DFT results

formula & system & method & remark & IIR per cell (E ⊥ surface) [km/mol] \\
\hline
hydroxylated α-cristobalite SiO2(101) (single silanols, 4.9 OH/nm²) & band of the antisymmetric deformation of CH3 bonded to N (mixed with the umbrella of CH3 bonded to N; 12 modes per cell) at the reacting site after the step La-O-H* + Hf(NMe2)4 → La-O-Hf(NMe2)3* + HNMe2 (earlier: LaCp3 binds at O-H and loses Cp as CpH, then H2O replaces the grafted group's Cp with OH, releasing CpH (twice)), lateral cell size 1.6 nm² & r2SCAN+rVV10 & not checked against measurements; other bonds also changed, which the equation doesn't show; the product may have lower forms & 20 \\